Simulation summary

Task: estimate the rev-vdW-DF2 result for Ag4Co (Ibam) (+1.5% uniaxial strain along [100]).
Answer: density of states within about 0.2 eV of the Fermi level 0.705 states/eV per atom, spin polarisation near the Fermi level -58.82 % and largest spin moment on one atom 1.571 μB

Q: What does HLE17 give for PbIrF6 (R-3)?
A: The density of states within about 0.2 eV of the Fermi level is 0.889 states/eV per atom, the spin polarisation near the Fermi level is -99.90 % and the largest spin moment on one atom is 0.680 μB.

Task: estimate the v2-sregTM result for Sc2NbSb (Ama2).
Answer: density of states within about 0.2 eV of the Fermi level 1.049 states/eV per atom

Q: What does GGA-PBEsol give for CrTiBr5 (Immm)?
A: The density of states within about 0.2 eV of the Fermi level is 0.525 states/eV per atom, the spin polarisation near the Fermi level is 96.31 % and the largest spin moment on one atom is 3.753 μB.

Task: estimate the rev-vdW-DF2 result for GeSe3 (P2_1/m) (+1.6% (001) biaxial strain).
Answer: density of states within about 0.2 eV of the Fermi level 0.071 states/eV per atom, energy relative to the unstrained cell 1.918 meV/atom and mean in-plane stress, positive in tension 0.762 GPa

Q: What does WC give for Fe6AlSi (P4/mmm)?
A: The density of states within about 0.2 eV of the Fermi level is 0.564 states/eV per atom, the spin polarisation near the Fermi level is -53.14 % and the largest spin moment on one atom is 2.331 μB.

Q: What does r²SCAN give for TiZrVTe6 (Cm) (+1.6% (001) biaxial strain)?
A: The density of states within about 0.2 eV of the Fermi level is 0.361 states/eV per atom, the spin polarisation near the Fermi level is 41.05 % and the largest spin moment on one atom is 1.896 μB.

Task: estimate the HSE result for Ta2W3Mo2 (R-3m).
Answer: density of states within about 0.2 eV of the Fermi level 0.313 states/eV per atom, shear modulus (Hill average) 126.2 GPa, Young's modulus (Hill average) 329.8 GPa, elastic constant C11 452.9 GPa, elastic constant C12 189.3 GPa and elastic constant C13 222.6 GPa

Q: What does r²SCAN give for Cd6Au (R-3) (with the lattice vectors of Cd6Cu)?
A: The density of states within about 0.2 eV of the Fermi level is 0.252 states/eV per atom.

Q: What does r²SCAN give for Ti4AlC2Se (P-6m2)?
A: The density of states within about 0.2 eV of the Fermi level is 0.246 states/eV per atom.

Q: What does LDA give for TaCoIrNi (Pmmm)?
A: The density of states within about 0.2 eV of the Fermi level is 0.733 states/eV per atom, the mean Fermi velocity is 2.672 10⁵ m/s, the spin polarisation near the Fermi level is -27.57 %, the shear modulus (Hill average) is 152.0 GPa, the Young's modulus (Hill average) is 390.7 GPa and the largest spin moment on one atom is 0.396 μB.

Q: What does rVV10 give for Nb2Pd (Fmmm)?
A: The density of states within about 0.2 eV of the Fermi level is 0.769 states/eV per atom and the mean Fermi velocity is 4.623 10⁵ m/s.

Q: What does r2SCAN+D3(BJ) give for BaLi2Ga (R-3m) (with the lattice vectors of BaCu2Ga)?
A: The density of states within about 0.2 eV of the Fermi level is 0.525 states/eV per atom and the mean Fermi velocity is 4.615 10⁵ m/s.

Task: estimate the LDA result for cubic BaFeO3 (Pm-3m).
Answer: density of states within about 0.2 eV of the Fermi level 0.233 states/eV per atom, spin polarisation near the Fermi level -19.11 % and largest spin moment on one atom 2.849 μB

Task: estimate the HSE result for Ta5C3P2 (R-3m) (uniaxial ε_[0001] = +3%, ε_⊥ = 0).
Answer: density of states within about 0.2 eV of the Fermi level 0.224 states/eV per atom

Q: What does SCAN give for Hg2TeS (P4/mmm)?
A: The density of states within about 0.2 eV of the Fermi level is 0.447 states/eV per atom and the mean Fermi velocity is 7.230 10⁵ m/s.

Task: estimate the GGA-PBEsol result for CrSn (P2_13) (with the lattice vectors of CrGe).
Answer: density of states within about 0.2 eV of the Fermi level 0.942 states/eV per atom, spin polarisation near the Fermi level 21.38 % and largest spin moment on one atom 0.684 μB

Q: What does GGA-PBEsol give for TiCu2Ga5 (I4/mmm) (+1% biaxial strain in the (001) plane, other dimensions held)?
A: The density of states within about 0.2 eV of the Fermi level is 0.314 states/eV per atom, the energy relative to the unstrained cell is 1.922 meV/atom and the mean in-plane stress, positive in tension is 2.302 GPa.

Task: estimate the GGA-PBEsol result for Lu2CuO4 (I4/mmm) (with the lattice vectors of Gd2CuO4).
Answer: density of states within about 0.2 eV of the Fermi level 0.100 states/eV per atom

Task: estimate the LDA result for ZrNb2Si2C5 (P3m1).
Answer: density of states within about 0.2 eV of the Fermi level 0.378 states/eV per atom

Task: estimate the TPSS result for Hf2Ta3N4 (P-3m1).
Answer: density of states within about 0.2 eV of the Fermi level 0.308 states/eV per atom

Task: estimate the HSE result for ZrRhAs (P4/nmm).
Answer: density of states within about 0.2 eV of the Fermi level 0.603 states/eV per atom

Q: What does GGA-PBEsol give for W2N (P4_2/mnm) (with the lattice vectors of Ti2N)?
A: The density of states within about 0.2 eV of the Fermi level is 0.568 states/eV per atom.

Task: estimate the BLYP result for Au6InSn2 (C2/m) (+2.25% shear strain between [100] and [010]).
Answer: density of states within about 0.2 eV of the Fermi level 0.335 states/eV per atom

Task: estimate the GGA-PBEsol result for Cu5Ge (R32).
Answer: density of states within about 0.2 eV of the Fermi level 0.279 states/eV per atom

Task: estimate the MS-B86bl result for Ba2Si3Ge (Imm2).
Answer: density of states within about 0.2 eV of the Fermi level 0.534 states/eV per atom

Task: estimate the HSE result for Ba2CoKN (P4/mmm).
Answer: density of states within about 0.2 eV of the Fermi level 0.519 states/eV per atom, elastic constant C11 51.66 GPa, elastic constant C12 6.40 GPa, elastic constant C13 16.69 GPa, elastic constant C33 163.7 GPa and elastic constant C44 14.34 GPa

Task: estimate the LDA+SOC result for Pt4NiCu5 (C2/m).
Answer: density of states within about 0.2 eV of the Fermi level 0.991 states/eV per atom and largest spin moment on one atom 0.018 μB

Task: estimate the r²SCAN result for LaRh2O6 (P-31m) (biaxially strained by +2.4% in the (10-10) plane, cell otherwise fixed).
Answer: density of states within about 0.2 eV of the Fermi level 0.278 states/eV per atom, spin polarisation near the Fermi level -91.12 %, largest spin moment on one atom 0.815 μB and mean in-plane stress, positive in tension 6.851 GPa

Q: What does mBEEF give for AuCo2Sn2 (Pmma) (remark: doubtful: the cells may be in different spin or electronic states, so their differences needn't come from the stated change)?
A: The density of states within about 0.2 eV of the Fermi level is 0.466 states/eV per atom, the spin polarisation near the Fermi level is -15.28 % and the largest spin moment on one atom is 1.192 μB.

Task: estimate the WC result for NiAg8 (I4/mmm) (remark: doubtful: the k-mesh, or the interpolation on it, may be too coarse).
Answer: density of states within about 0.2 eV of the Fermi level 0.344 states/eV per atom

Q: What does GGA-PBEsol give for NbCo4Pt (F-43m) (+3% biaxial strain in the (001) plane)?
A: The density of states within about 0.2 eV of the Fermi level is 1.620 states/eV per atom, the spin polarisation near the Fermi level is -68.36 %, the largest spin moment on one atom is 1.318 μB, the orbital moment of the most magnetic element is 0.061 μB, the energy relative to the unstrained cell is 22.29 meV/atom and the mean in-plane stress, positive in tension is 9.810 GPa.